Computed values

Formula  Space group  Case  Functional  Volume [Å³ per atom]
Al4P2AsSb  Amm2  +0.75% biaxial strain in the (001) plane  GFN1-xTB (tight binding)  22.3
Hf<sub>6</sub>W<sub>3</sub>PdAu<sub>2</sub>  #65  -  PET-MAD-S 1.6 (machine-learned potential)  18.5
Rb<sub>2</sub>ZrClI<sub>3</sub>Br<sub>2</sub>  #8  -  hybrid DFT (HSE06)  41.0
Sc<sub>2</sub>O<sub>2</sub>Te  #164  -  DFT-LDA  15.0
Zr<sub>2</sub>InC  #160  -  mBEEF  18.2
YAgSSe  #35  -  DFT (r2SCAN)  23.2
CuCdGaS<sub>3</sub>  #8  +3% (001) biaxial strain  DFT (r2SCAN)  21.2
Sr<sub>2</sub>Bi<sub>2</sub>O<sub>7</sub>  #74  +1% (010) biaxial strain  DFT (r2SCAN)  15.3
Ta2AgAl  I4/mmm  -  SOGGA  16.5
Hf3Zr2TiAu3Cu3  Cmm2  -  DFT (r2SCAN)  17.8
LaZn<sub>2</sub>GaAl  #44  -  hybrid DFT (HSE06)  20.0
HgMg<sub>4</sub>S<sub>5</sub>  #119  -  DFT (PBEsol)  23.1
Al<sub>5</sub>P<sub>2</sub>As<sub>3</sub>  #119  under 6 GPa pressure  PET-MAD-S 1.6 (machine-learned potential)  20.4
CdRhNiPb  #216  -  MACE-MPA-0 (machine-learned potential)  17.2
Hg<sub>2</sub>Cd<sub>3</sub>S<sub>4</sub>Se  #160  -  DFT-LDA  25.2
NbMoRh2Al4  P-4m2  -  hybrid DFT (HSE06)  14.9
BaY<sub>2</sub>O<sub>3</sub>  #12  -  HISS  15.8
As<sub>4</sub>Se<sub>5</sub>  #11  -  r²SCAN+D3(BJ)  27.9
Pd<sub>3</sub>Al<sub>2</sub>  #139  -  PET-OMAD-S (machine-learned potential)  14.1
cubic perovskite CaNbO<sub>3</sub>  #221  -  DFT (PBEsol)  12.6
TaNbAsP  #7  +0.5% (010) biaxial strain  SevenNet-l3i5 (machine-learned potential)  17.0
LiBa<sub>2</sub>SbO  #123  -  DFT (PBEsol)  26.3
Pd2SiGe2  Cm  -  PET-OMat-S (machine-learned potential)  18.1
K<sub>2</sub>InI<sub>5</sub>  #5  -  CAM-B3LYP+SOC  52.7